Computed values

Calculations on the decomposition of adsorbed SiH₂OC(CH₃)(CHC(CH₃)(O)) to adsorbed acetylacetonate and adsorbed SiH₂ on the silicon-terminated (011) surface of IrSi (indexed with b < a < c) (acac: acetylacetonate) with rev-vdW-DF2 (remark: this method missed its lab check; the saddle is mainly another motion than the bond's breaking) yield an activation energy from the adsorbed reactant of 1.22 eV.
With r²SCAN+rVV10//rev-vdW-DF2, we obtain for SiH₃N(CH₃)₂* dissociation into SiH₂N(CH₃)₂* and H* on the Si-terminated C49-TiSi₂(021) surface (a < c < b) (remark: the same calculation in rev-vdW-DF2 missed its lab check; the surface itself rearranges) an activation energy from the adsorbed reactant of 0.08 eV and a saddle-point energy with respect to the gaseous reactant of -1.29 eV.
Calculations on the dissociation of adsorbed CH₃CH₂CHC into adsorbed CH₃CHCHC and H on Ru(101̄1) with RPBE//rev-vdW-DF2 yield an activation energy from the adsorbed reactant of 0.36 eV.
Calculations on the reaction cyclo[C(CCH₂)CCCHCH]* → CH₂CC(C)CHCHC* on Ni/Si-terminated NiSi(111) with rev-vdW-DF2 (remark: this method missed its lab check; the surface itself rearranges; the barrier may be too low, as DFT didn't follow the whole path; a much lower path may exist) yield an activation energy from the adsorbed reactant of 2.07 eV.